DFT results

Within HSE06, RbNaMgO₂ (C2/c, #15) (biaxial ε∥ = -1.5%, (001) plane) is found to have a calculated band gap of 4.31 eV. Within evGW0@r2SCAN, AlPS₄ (I222, #23) is found to have a calculated band gap of 4.67 eV. Within PBEsol+D3, Mg₃HgTe₄ (P4̄3m, #215) (at 2 GPa) is found to have a calculated band gap of 1.55 eV. Within HSE06, MgInGa₄S₈ (F4̄3m, #216) (uniaxial strain ε = -3% along [111]) is found to have a calculated band gap of 0.00 eV. Within r²SCAN, NaPSe₂ (R3m, #160) is found to have a calculated band gap of 0.49 eV. ScAl3N4 (P3m1) (-1% biaxial strain in the (0001) plane) was studied in DD-RSH-CAM, where its calculated band gap equals 4.98 eV. Within HSE06, CaSrSeTe (R3m, #160) is found to have a calculated band gap of 2.46 eV. Within HSE06, SrPtAuIn (R3m, #160) is found to have a calculated band gap of 0.00 eV. FeCd₂ (Cmcm, #63) was studied in r²SCAN, where its calculated band gap equals 0.00 eV. MgScPdNi (F-43m) was studied in HISS, where its calculated band gap equals 0.00 eV. Rb₃AuBr₂ (Immm, #71) was studied in HSE06, where its calculated band gap equals 3.85 eV. Within HSE06, Ba2GeTe2F2 (P-4m2) is found to have a calculated band gap of 1.16 eV. Within HISS, ZrTiN2 (P-6) is found to have a calculated band gap of 0.00 eV. Y₂ScAl₆ (P6/mmm, #191) (in the unit cell of Y₂ScGa₆) was studied in PBEsol, where its calculated band gap equals 0.00 eV. In₂Al₃PAs₄ (I4̄m2, #119) (at 4 GPa) was studied in CAM-B3LYP, where its calculated band gap equals 4.60 eV. Lu3TaO7 (C2221) was studied in HSE06, where its calculated band gap equals 5.01 eV.